{"formula": "GaAlBN₃", "sg": "P3m1", "xc": "GW (G0W0@PBEsol)", "calculated minimum direct band gap [eV]": 4.575}
{"formula": "GeSi₂", "sg": "P3m1", "xc": "GFN1-xTB (tight binding)", "average electron effective mass [mₑ]": 0.32}
{"formula": "CoNi₂Si₆", "sg": "Immm", "case": "+3% [100] uniaxial strain", "xc": "PBEsol", "atomic volume [Å3/atom]": 12.9}
{"formula": "SnSeTe", "case": "two-dimensional (2D) nanosheet, lattice parameters set to MoSeTe values", "xc": "LDA", "remark": "without LO-TO splitting", "highest optical phonon frequency at Γ [cm-1]": 168}
{"formula": "RuIr", "sg": "P6̄m2", "case": "-2.4% equibiaxial strain in (0001)", "xc": "PBE", "lattice parameter a [Å]": 2.670, "unit-cell edge length c [Å]": 4.431, "density [g/cm^3]": 17.80, "average nearest-neighbor distance ⟨dNN⟩ [Å]": 2.670, "minimum first-shell distance around Ru [Å]": 2.670, "largest Ru–ligand distance in the first coordination shell [Å]": 2.699}
{"formula": "Sc₅InN₆", "sg": "P3̄m1", "xc": "MACE-MPA-0 (machine-learned potential)", "atomic volume [Å3/atom]": 11.8}
{"formula": "RuNi", "sg": "P3m1", "xc": "revPBE", "density of states N(E) averaged over approximately EF ± 0.2 eV [states/eV per atom]": 1.370}
{"formula": "BiInAsSb", "sg": "R3m", "xc": "PBE", "remark": "doubtful", "mean Fermi velocity ⟨vF⟩ [10⁵ m/s]": 9.129}
{"formula": "MgCdPI", "sg": "P3m1", "case": "-0.5% biaxial strain in the (0001) plane", "xc": "PBE+D3(BJ)", "remark": "without LO-TO splitting", "highest optical phonon frequency at Γ [cm-1]": 400}
{"formula": "AuPd₄In₃", "sg": "P6̄m2", "case": "at p = 5 GPa", "xc": "PBEsol", "atomic volume [Å3/atom]": 17.3}
{"formula": "W2Al", "sg": "P42/mnm", "case": "-0.5% biaxial strain in the (110) plane", "xc": "PBE", "strain along the (110) plane normal [%]": 0.358}
{"formula": "MoSSe", "case": "sheet", "xc": "PBEsol", "formation enthalpy [eV atom⁻¹]": -0.84}
{"formula": "GaAl", "sg": "R3̄m", "case": "-1% equibiaxial strain in (0001)", "xc": "PBE+D4", "remark": "doubtful: the k-mesh, or the interpolation on it, may be too coarse", "atomic volume [Å3/atom]": 16.4}
{"formula": "In₃O₄Br", "sg": "P4/mmm", "case": "at p = 16 GPa", "xc": "PBE+D3(BJ)", "remark": "doubtful", "density of states N(E) averaged over approximately EF ± 0.2 eV [states/eV per atom]": 0.274}
{"formula": "CeRu₂Si₂", "sg": "I4/mmm", "case": "-1% equibiaxial strain in (001)", "xc": "RPBE", "remark": "doubtful", "density of states N(E) averaged over approximately EF ± 0.2 eV [states/eV per atom]": 1.142}
{"formula": "MnPdTi2O6", "sg": "R3", "xc": "PBE", "remark": "doubtful: it includes the strain energy of another functional's geometry", "formation enthalpy [eV atom⁻¹]": -2.23}
{"formula": "HfGeO₄", "sg": "Pmn2₁", "case": "+0.8% equibiaxial strain in (001)", "xc": "PET-MAD-S 1.6 (machine-learned potential)", "energy relative to the unstrained structure [meV atom⁻¹]": 0.624, "average in-plane stress (tensile positive) [GPa]": 0.707}
{"formula": "GeSb₂Te₄", "case": "two-dimensional (2D) nanosheet", "xc": "r²SCAN", "electron affinity (EA) [eV]": 4.18}
{"formula": "Zr5SiN8", "sg": "I-4", "xc": "GLLB-SC", "calculated minimum direct band gap [eV]": 3.200}
{"formula": "PtPd2NiGe4", "sg": "Pm", "case": "-1% uniaxial strain along [100]", "xc": "PBE", "lattice parameter a [Å]": 5.628, "b-axis length [Å]": 3.653, "unit-cell edge length c [Å]": 6.210, "density [g/cm^3]": 9.848, "average nearest-neighbor distance ⟨dNN⟩ [Å]": 2.467, "minimum first-shell distance around Pt [Å]": 2.486}
{"formula": "orthorhombic NaBF₄", "xc": "HSE06@PBE", "calculated minimum direct band gap [eV]": 10.51}
{"formula": "ScTaO₄", "sg": "Cmmm", "xc": "WC", "atomic volume [Å3/atom]": 11.8}
{"formula": "rock-salt AgBr", "xc": "PBEsol+D3", "calculated Eg [eV]": 0.81, "observed": "band gap = 2.6 eV"}
{"formula": "TaN", "sg": "P6₃/mmc", "case": "lattice parameters set to TcN values", "xc": "r²SCAN", "average nearest-neighbor distance ⟨dNN⟩ [Å]": 2.146, "mean Ta-site bond distance (CN = 6) [Å]": 2.146}
{"formula": "CaGeMoO₆", "sg": "P312", "xc": "r²SCAN", "remark": "doubtful", "hole eff. mass (directional harmonic avg.) [mₑ]": 2.519}
{"formula": "Cs₂CdPbBr₆", "sg": "Fm3̄m", "case": "+1% equibiaxial strain in (001)", "xc": "PBEsol", "density [g/cm^3]": 4.783, "average nearest-neighbor distance ⟨dNN⟩ [Å]": 3.017, "minimum first-shell distance around Br [Å]": 2.713, "largest Br–ligand distance in the first coordination shell [Å]": 2.958, "strain along the (001) plane normal [%]": -0.522}
{"formula": "AgGaOSe", "sg": "Pmm2", "xc": "PBE+D3(BJ)", "density of states N(E) averaged over approximately EF ± 0.2 eV [states/eV per atom]": 0.283, "mean Fermi velocity ⟨vF⟩ [10⁵ m/s]": 5.551}
{"formula": "Rb2KInF6", "sg": "Fm-3m", "xc": "optB88-vdW", "average electron effective mass [mₑ]": 0.56}
{"formula": "RuNi2Si6", "sg": "Immm", "xc": "PET-OMat-S (machine-learned potential)", "formation enthalpy [eV atom⁻¹]": -0.37}
{"formula": "zinc-blende BeS", "sg": "F-43m", "case": "-0.75% uniaxial strain along [001]", "xc": "GW (G0W0@PBE)", "calculated Eg [eV]": 4.49, "observed": "unstrained BeS (F-43m): band gap = 5.5 eV"}
{"formula": "Hf₂GeSiO₈", "sg": "I4̄", "case": "+2.4% equibiaxial strain in (110)", "xc": "PBEsol", "average in-plane stress (tensile positive) [GPa]": 9.014}
{"formula": "BiSb", "sg": "P6₃/mmc", "xc": "RPBE", "calculated Eg [eV]": 0.00}